First-principles data

formula	space group	system	theory	remark	result
orthorhombic Ga2AlP3	C222	-	GGA-PBEsol	-	bulk modulus K 85 GPa
CrNi3	Pmmm	+1% biaxial strain in the (001) plane	GGA-PBEsol	-	largest Ni–ligand distance in the first coordination shell 2.482 Å; ε_zz (z normal to the (001) plane) -0.709 %
rhombohedral PbB2ZrO6	R-3	8 GPa	HSE	-	calculated VBM–CBM gap 5.27 eV
orthorhombic Ca2CdPBi	Cmc2_1	-1.5% axial strain in the [100] direction	r²SCAN	-	calculated E_g (direct) 0.458 eV
cubic TaMn4Au	F-43m	-	MACE-MPA-0 (machine-learned potential)	-	bulk modulus K 178 GPa
cubic NaMoGa2F6	Fm-3m	-	GGA-PBEsol	-	net magnetic moment μ 0.30 μ_B/atom
orthorhombic CsHg2InTe4	I222	-	r²SCAN	-	directional harmonic mean hole mass ⟨1/m_h*⟩⁻¹ 0.898 m_0; modulus of rigidity (Hill average) 6.73 GPa; Hill-averaged Young's modulus 16.99 GPa; Poisson's ratio (Hill) 0.262; polycrystalline longitudinal sound velocity 1.906 km/s
orthorhombic SrAuAl	Pnma	-	WC	doubtful: it includes the strain energy of another functional's geometry	E_f -0.68 eV per atom